Simulation summary

r2SCAN predicts that Sc3YS4 [Cmmm] has a partial DOS of Y 4d states at EF per eV and Y atom of 0.59, a partial DOS of Sc 3d states at EF per eV and Sc atom of 0.94 and a partial DOS of S 3p states at EF per eV and S atom of 0.069.
r2SCAN gives Zn3Mg8Sr3 [Immm] a partial DOS of Sr 4d states at EF per eV and Sr atom of 0.93 and a partial DOS of Zn 3d states at EF per eV and Zn atom of 0.004.